DFT results

crystal, system, method, remark, reaction energy without zero-point or thermal corrections [eV], "Gibbs reaction energy at 200 °C, all gases at 1 bar each [eV]", "Gibbs reaction energy at 300 °C, all gases at 1 bar each [eV]", "Gibbs reaction energy at 400 °C, all gases at 1 bar each [eV]"
reaction MoOCl4(g) + 3 SiH3CH3(g) → MoSi2(s) + SiCl4(g) + CO(g) + 5 H2(g) + 2 CH4(g), -, rev-vdW-DF2, "this method missed its lab check, putting depositions too far uphill", -2.15, -4.95, -5.46, -5.98
reaction 3 MoO2Br2(g) + 4 NH3(g) → Mo(s) + 2 MoOBr3(g) + 2 H2(g) + 2 N2(g) + 4 H2O(g), -, rev-vdW-DF2, "this method missed its lab check, putting depositions too far uphill", 3.89, 1.32, 0.89, 0.45
the reaction 1/2 [ScI3]2(g) + 5/2 SiH3N(CH3)2(g) → ScSi(s) + 5/2 CH3NCH2(g) + 3/2 SiI2(g) + 5 H2(g), -, rev-vdW-DF2, "this method missed its lab check, putting depositions too far uphill", 6.60, 2.26, 1.49, 0.72
reaction Ti(N(CH3)2)4(g) + Si2H6(g) → TiSi2(s) + 2 HN(CH3)2(g) + 2 CH3NCH2(g) + 3 H2(g), -, r²SCAN+rVV10//rev-vdW-DF2, "this method missed its lab check, putting depositions too far uphill", 2.37, -0.89, -1.52, -2.14
the reaction Pt(MeCp)(CH3)3(g) + 13 O2(g) → Pt(s) + 9 CO2(g) + 8 H2O(g), -, optB88-vdW//rev-vdW-DF2, "this method missed its lab check, putting depositions too far uphill", -54.91, -56.07, -56.39, -56.71
reaction Cu(hfac)(vtms)(g) + 3/2 (CH3)3CNH2(g) → Cu(s) + 1/2 Hhfac(g) + vtms(g) + 3/2 CH3C(CH2)CH3(g) + 3/2 HCN(g) + CO(g) + 3 HF(g), "Hhfac: hexafluoroacetylacetone (enol), hfac: hexafluoroacetylacetonate, vtms: vinyltrimethylsilane, SiC5H12", rev-vdW-DF2, "this method missed its lab check, putting depositions too far uphill", 3.70, -1.43, -2.40, -3.36
the reaction 7 Al(C2H5)3(g) + ZrF4(g) → ZrAl3(s) + 4 Al(C2H5)2F(g) + 13 C2H4(g) + 13/2 H2(g), -, rev-vdW-DF2, "this method missed its lab check, putting depositions too far uphill", 10.23, -1.12, -3.12, -5.09
reaction 2 WOCl4(g) + 3 HCHO(g) → W(s) + WO2Cl2(g) + 3 CO(g) + 6 HCl(g), -, r²SCAN+rVV10//rev-vdW-DF2, "this method missed its lab check, putting depositions too far uphill", 3.25, -0.57, -1.25, -1.94